Q: What does DFT (PBEsol) give for tetragonal ZrCuSi2 (P4/nmm)?
A: The lattice parameter along the a axis is 3.669 angstrom and the c-axis length is 8.968 angstrom.

Task: estimate the DFT (PBE) result for monoclinic TiWAl6 (C2/m).
Answer: lattice parameter along the a axis 9.278 angstrom, length of lattice vector b 3.801 angstrom and c-axis length 7.674 angstrom